First-principles data

Task: estimate the MS1 result for Pb substituting for Si in Ba2Pt5Si [I4mm] (1 in 4) (remark: doubtful: it includes the strain energy of another functional's geometry).
Answer: substitution energy 1.77 eV

Task: estimate the r2SCAN meta-GGA result for Ti4Mn4VFe3Al4 [P-43m] (remark: doubtful).
Answer: magnetic moment 0.99 μB per atom

Q: What does r2SCAN meta-GGA give for the (010) surface of ZrPd2Si2 [Cmc21] (11.2 Å film)?
A: The surface energy is 1.94 J/m².

Q: What does HSE12s give for P substituting for N in Ca4Pd2N [I4/mmm] (1 in 5)?
A: The density of states within about 0.4 eV of the Fermi level is 0.393 states/eV per atom.

Task: estimate the evGW0@r2SCAN result for thortveitite-type In2Ge2O7 [C2/m].
Answer: calculated widest gap near the Fermi level 4.029 eV and calculated gap between filled and empty levels 4.029 eV
In the lab, it shows a band gap of 4.43 eV.

Task: estimate the HSE06 hybrid DFT result for a neutral Cu interstitial in InAlP2 [Pmm2] (24-atom cell, from the pure elements) (remark: doubtful: it includes the strain energy of another functional's geometry).
Answer: formation energy 1.96 eV

Q: What does AM05 give for a neutral Sc-on-In antisite in Sc2InN3 [Pmmm] (48-atom cell, from the pure elements) (remark: doubtful: it includes the strain energy of another functional's geometry)?
A: The formation energy is -4.61 eV.

Task: estimate the DFT (PBEsol) result for the (1 0 0) facet of Ba2Y2Ge2O [I4/mmm] (t_film = 9.3 Å).
Answer: work function 2.24 eV